DFT results

As2Ca2PSr in Amm2, no. 38 was studied in r2SCAN+rVV10, where its energy of mixing from Ca3As2P and Sr3As2P in the P-62m structure equals 11.23 meV/atom.